Simulation summary

HSE06 predicts that Nb on Hf's site next to interstitial F in monoclinic HfO2 (P21/c) (charge -1, spin 1/2, about C1 symmetry, nucleus: Hf with 7 O at 2.04 to 2.26 Å, 3.44 Å from the atom with the most spin) (remark: hardly checked against measurements for such a metal; the isotropic part lacks core polarization) has a ¹⁷⁷Hf principal hyperfine coupling constant (smallest in magnitude) of 12.5 MHz, a ¹⁷⁷Hf HFC principal value A_ii (second largest in magnitude) of 13.1 MHz and a ¹⁷⁷Hf HFC principal value A_ii (greatest in magnitude) of 13.7 MHz.
rev-vdW-DF2 predicts that the band of the antisymmetric C-H stretch of CH3 bonded to C (mixed with the antisymmetric C-H stretch of CH2 bonded to C and Zn; 3 modes per cell) at the reacting site after the step O-H* + ZnEt2 → O-ZnEt* + C2H6 on a-InGaZnO4 (6.9 OH/nm²) (1.2 nm² cell) (remark: not checked against measurements; one small patch, and a learned potential made the glass; the product may have lower forms) has a per-cell infrared absorption intensity for light polarized normal to the surface of 27 km/mol.
rev-vdW-DF2 predicts that Cu(hfac)(cod) adsorbed on Al-terminated θ-CuAl2(001) precovered with 15.9 Al per nm² (1.83 nm² cell, cod: 1,5-cyclooctadiene, hfac: hexafluoroacetylacetonate) (remark: this method missed its lab check on clean surfaces; the surface itself rearranges) has an adsorption energy ΔE_ads (exothermic negative) of -2.92 eV.
HSE06 gives a Ti interstitial defect in Mg1 Se8 Zn7 (F-43m) (an ordered alloy) (remark: a lower state may be missing; this method missed its lab check on levels) a zero-phonon line energy E_ZPL for capture of a hole by the defect with charge +1 of 1.66 eV, a relaxation energy for hole capture in charge state +1 of 0.26 eV, an average vibrational quantum for hole capture by a center of charge +1 of 27 meV, a lower-bound estimate of the Huang–Rhys parameter S for hole trapping in charge state +1 of 9.7, a classical hole capture barrier from the configuration coordinate diagram (initial charge +1) of 1.89 eV and a PL band maximum ħω_max for radiative capture of a VBM hole in charge state +1 of 1.40 eV.
HSE06 on r2SCAN+rVV10 geometries gives antipolar orthorhombic (Pbca) ZrO2 with Ce on 6.25% of the cation sites (clamped to the polar phase's (111) plane at +1% biaxial strain, in its own lowest orientation, one quasi-random Zr30Ce2O64 cell) (remark: not checked against measurements) a highest occupied level relative to that of the polar Pca2_1 film, aligned at the anions of -0.09 eV and a CBM position referenced to the CBM of the polar Pca21 film, using anion alignment of -0.02 eV.
r2SCAN+rVV10//rev-vdW-DF2 gives the reaction SiH3Cl* → SiH2Cl* + H* on Ni/Si-terminated NiSi(111) precovered with 1.9 (Cp) per nm² (1.54 nm² cell) (remark: the same calculation in rev-vdW-DF2 missed its lab check on clean surfaces' barriers; an adsorbed state may be short-lived; the surface itself rearranges) an activation barrier relative to the adsorbed reactant of 0.15 eV.
HSE06 (relaxed in HSE06) gives interstitial Cl in amorphous In-Ga-Zn oxide (In:Ga:Zn = 5:1:3) (Fermi level at the conduction band minimum, against ½Cl2) (remark: a learned potential made the glass; not checked against measurements) a σ(E_f) over sites, q = -1 of 0.60 eV.
PBEsol predicts that lanthanum-doped HfO2 in the polar Pca2_1 phase, La on 6.25% of cation sites with compensating V_O on 1.56% of O sites ((111) film at -1% biaxial strain, one quasi-random Hf30La2O63 cell, lowest unconstrained path found for polarization reversal in 32 formula units) (remark: not checked against measurements) has a ferroelectric switching energy barrier of 38.9 meV per formula unit.
PBEsol at r2SCAN's lattice predicts that N on O's site next to Na on Mg's site in MgO (Fm-3m) (charge +4, Cs symmetry, local vibrational mode: the 3rd highest of 3) (remark: its lab check passed, but had no case like this) has a harmonic vibrational frequency of 762 cm^-1.
RPBE ΔSCF on r2SCAN+rVV10 geometries predicts that a C atom (bonded to 2 H and 2 C; one of 2 alike) of intact adsorbed BuSH on pristine Cu(111) (coverage 1.14 per nm²) (remark: not checked against measurements; the hole is probably overscreened in this small cell) has a core-level C 1s binding-energy shift (relative to C bonded to 2 H and 2 C in gaseous BuSH, the lower in binding energy of 2 such, after adding the adsorbate-free surface's work function) of -1.00 eV.
r2SCAN on HSE06 geometries predicts that a Sr-for-Al substitution in Al1 N1 (charge +2, spin 3/2, about Cs symmetry, nucleus: Al with 4 N at 1.87 to 1.92 Å, 1.92 Å from the atom with the most spin) (remark: the ground state is unsure; the isotropic part lacks core polarization) has an a_iso(²⁷Al) of -8.29 MHz and a b(²⁷Al) = (A_∥ − A_iso)/2 of 0.23 MHz.
HISS predicts that a Cr-for-La substitution in A-type La2O3 (net spin 0 μB at charge +3 and 1 μB at charge +2) (remark: a lower electronic state was found; the host also self-traps holes; such barriers missed their lab check, and real ones can be far lower) has a classical h⁺ capture barrier (CCD curve crossing, q_initial = +2) of 0.03 eV and a Marcus-theory energy barrier to hole capture, initial charge +2 of 0.02 eV.
r2SCAN gives an O atom (bonded to 1 Ga and 3 Zn at 1.89 to 2.12 Å) in amorphous Ga-Zn mixed oxide with a molar Ga-to-Zn ratio of 2:1 (defect-free, quenched sample 3) (remark: such values missed their lab check; a learned potential made the glass) a ¹⁷O quadrupolar coupling constant C_Q of -1.54 MHz and an electric field gradient asymmetry parameter of 0.77.
RPBE//rev-vdW-DF2 predicts that the SiH3CH3* → SiH2CH3* + H* step on PtSi(011) with Si termination, axes b < a < c, and 17.7 Pt per nm² preadsorbed (1.58 nm² cell) (remark: an adsorbed state may be short-lived; no saddle was found on the path; the top lies below the separated reactants or products) has a ΔE from the separately adsorbed products to the top of the proposed path of 0.86 eV.
HSE06 predicts that substitutional arsenic on the silicon site in the vicinity of the polar-face 4H-SiC/SiO2 interface (2.5 Å into the amorphous SiO2 from interface 2, the C face, (000-1), of 4H-SiC against SiO2, at a site bonded to 1 C + 3 O) (remark: one site in one model; its depth differs with its charge; this method missed its lab check) has a thermodynamic transition level ε(+1/0) relative to the 4H-SiC valence band maximum of 1.78 eV, an E_C − ε(+1/0) of 4H-SiC of 1.35 eV, a +1/0 trap level above the valence band edge of amorphous SiO2 of 4.04 eV and a CTL (+1/0) depth below the a-SiO2 CBM of 3.44 eV.
HSE06 gives Ti on Y's site in cubic Y2O3 (Ia-3) (charge +2, spin 1/2, on the Y site with 6 O at a mean 2.28 Å, about C1 symmetry, nucleus: O with 4 Y at 2.21 to 2.38 Å, 2.75 Å from the atom with the most spin) an oxygen-17 hyperfine interaction tensor eigenvalue closest to zero of -0.73 MHz, a ¹⁷O A-tensor eigenvalue of intermediate magnitude of -0.93 MHz, a largest-magnitude principal value of the ¹⁷O hyperfine tensor of -42.6 MHz and an A_iso^core(¹⁷O) of 11.8 MHz.
detailed balance with unit sticking on r2SCAN+rVV10//rev-vdW-DF2 gives Al(N(CH3)2)2(EtCp) adsorbed on Al-terminated NiAl(100) (remark: the same calculation in rev-vdW-DF2 missed its lab check on binding energies; an adsorbate's ring lies on the surface, and has nearly left its metal; some starts fell apart, so it may be short-lived) a log10(k_des/s⁻¹) at 200 °C of -24.7, a log10(k_des/s⁻¹) at 300 °C of -16.4 and a log10(k_des/s⁻¹) at 400 °C of -10.6.
r2SCAN+rVV10 gives a shorted capacitor of polar (Pca21) Hf0.5Zr0.5O2 (111) between Ir(111) electrodes (6 cation planes thick, ordered alloy, fcc Ir strained to fit the film, abrupt single-domain model, polarization counted from cubic fluorite, with 1/2 O removed for each outermost cation at its top interface, polarized toward the top interface, planes counted from the interface that the polarization points away from) (remark: not checked against measurements) a Fermi-level density of states of cation layer 1 of 0.050 per eV per cation, a Fermi-level density of states of cation layer 2 of 0.0031 per eV per cation, a Fermi-level density of states of cation layer 3 of 0.00017 per eV per cation, a Fermi-level density of states of cation layer 4 of 0.00020 per eV per cation, a Fermi-level density of states of cation layer 5 of 0.0047 per eV per cation and a Fermi-level density of states of cation layer 6 of 0.098 per eV per cation.
PBEsol on HSE06 geometries predicts that a W-for-Hf substitution adjacent to an O monovacancy in Hf1 O4 Zr1 (Pc) (polar orthorhombic phase, Hf and Zr in alternate (001) planes, charge -1, spin 1/2, on the O site with 1 Hf and 2 Zr at a mean 2.11 Å, about C1 symmetry, nucleus: Zr with 6 O at 2.15 to 2.40 Å and 1 W at 2.81 Å, 2.81 Å from the atom with the most spin) (remark: hardly checked against measurements for such a metal; this charge is never the stable one; the ground state is unsure; the isotropic part is numerically unsure by about 3 MHz; the isotropic part lacks core polarization) has a ⁹¹Zr isotropic hyperfine coupling constant of 17.2 MHz.
r2SCAN+rVV10//rev-vdW-DF2 predicts that AlH3(N(CH3)3) adsorbed on Al-terminated γ-TiAl(110) precovered with 7.3 Br per nm² (1.37 nm² cell) (remark: the same calculation in rev-vdW-DF2 missed its lab check on clean surfaces; the surface itself rearranges; the layer rearranges into a lower form than its reference; an adsorbed state may be short-lived; it may split as it lands; the layer has a lower arrangement that the search missed; may include a further rebuilding of the surface; the slab's lower magnetic state isn't used) has an adsorption energy ΔE_ads (exothermic negative) of -2.26 eV and a ΔE_ads relative to the clean surface (positive = weaker adsorption) of -0.09 eV.
rev-vdW-DF2//r2SCAN+rVV10 gives the reaction O-Zr(NEtMe)3* + OH → O-Zr(NEtMe)2(NMeCHMe)* + H2O (hydrogen abstraction by a radical; following O-H* + Zr(NEtMe)4 → O-Zr(NEtMe)3* + HNEtMe; the grafted Zr is bonded to one O and one OH of the surface) on α-cristobalite SiO2(101) with 4.9 single silanols per nm² (1.63 nm² cell) (remark: not checked against measurements) a reaction energy from separated reactants to separated products of -1.55 eV.
RPBE predicts that an O vacancy near the SiO2/Si0.75Ge0.25(110) interface, with Si0.75Ge0.25 strained to Si (0.1 Å into the Si0.75Ge0.25 from interface 1, total charge 0, reaction: Si-Si + H2O → Si-OH + H-Si) (remark: one path at one site in one model; an end point may not be fully relaxed; not checked against measurements) has an initial-state energy on the reaction path, measured from the bare neutral site and isolated H2O of 0.53 eV, a saddle-point energy relative to the neutral site and H2O at infinite separation of 1.95 eV and an energy of the final state with respect to the neutral site plus free H2O of 0.19 eV.
r2SCAN predicts that Mg-Ge co-doped wurtzite GaN with 16.7% Mg and 16.7% Ge on the cation sites (stress-free, one quasi-random Ga32Mg8Ge8N48 cell, uniform polarization reversal through the layered hexagonal structure) (remark: not checked against measurements) has a ferroelectric switching energy barrier of 416.6 meV per formula unit, an end-point energy difference of the switching path (final minus initial) at fixed dopant arrangement of 1.7 meV per formula unit and a spontaneous polarization P_s (half the switched charge along c) of 131.5 μC cm⁻².
r2SCAN+rVV10//rev-vdW-DF2 predicts that SiHCl2 adsorbed on (112)-oriented, Si-terminated tetragonal WSi2 after prior adsorption of 12.9 O atoms/nm² (1.24 nm² cell) (remark: the same calculation in rev-vdW-DF2 missed its lab check on clean surfaces; the surface itself rearranges; an adsorbed state may be short-lived; may include a further rebuilding of the surface) has a ΔE_ads relative to the clean surface (positive = weaker adsorption) of 0.76 eV.